1. MgRhSb (space group F-43m): r2SCAN meta-GGA theoretical bandgap energy 0.0 eV
2. Ta2WGe3Si3 (space group C2): DFT-LDA DOS within ~0.2 eV of EF 0.274 states/eV per atom
3. Pd5ZnP (space group P4/mmm): HISS DOS within ~0.4 eV of EF 0.244 states/eV per atom
4. ScZrBi (space group P4/nmm): MACE-MPA-0 (machine-learned potential) B0 71 GPa
5. KGeCl3 (space group P21/m), antimony on the germanium site, substitution level 1/6: HSE06 hybrid DFT unit cell dimension a 5.730 Å, b lattice parameter 7.129 Å, c 8.263 Å, average distance from the dopant site to its 3 nearest neighbors 2.590 Å, change in cell volume per atom 2.465 %
6. ScZrRuFe(110) slab (space group F-43m), 11.1 Å thick: HSE03 theoretical bandgap energy 0.0 eV
7. Ti4Mo3(010) slab (space group Cm), 4.7 Å thick: r2SCAN meta-GGA DOS within ~0.2 eV of EF 1.083 states/eV per atom
8. Ag4Cu3 (space group C2/m): SevenNet-0 (machine-learned potential) ΔEf 0.1 eV per atom